{"formula": "reaction of SiHCl₃ with SiH₂Cl₂ to form SiHCl₂SiHCl₂ and HCl in the gas phase", "xc": "transition-state theory with Eckart tunneling on PW6B95-D3(BJ)//ωB97X-D3(BJ)", "remark": "not checked against measurements", "log10 of the rate constant in cm³ molecule⁻¹ s⁻¹ (100 °C, high-pressure limit)": -49.1, "log10 of the rate constant in cm³ molecule⁻¹ s⁻¹ (200 °C, high-pressure limit)": -41.8, "log10 of the rate constant in cm³ molecule⁻¹ s⁻¹ (300 °C, high-pressure limit)": -36.9, "log10 of the rate constant in cm³ molecule⁻¹ s⁻¹ (400 °C, high-pressure limit)": -33.5}